First-principles data

OH-terminated α-cristobalite SiO2(101) with 4.9 single Si-OH groups per nm², band of the Si-O stretch of OH bonded to Si (mixed with the motion of the slab's own bonds; bend of OH bonded to Si; the higher in wavenumber of 2 such; 4 modes per cell) at the reacting site before the step Ga-O-H* + HfCl4 → Ga-O-HfCl3* + HCl (earlier: GaMe3 binds at O-H and loses Me as CH4, then H2O replaces the grafted group's Me with OH, releasing CH4 (twice)), supercell cross-section 1.6 nm²; r2SCAN+rVV10 (remark: such values missed their lab check in r2SCAN+rVV10); lower end of the band's harmonic frequency range 958 cm-1; harmonic wave number of the uppermost mode in the band 984 cm-1; harmonic vibrational frequency for an electric field normal to the surface 979 cm-1; infrared absorption wavenumber (harmonic approx., in-plane field) 968 cm-1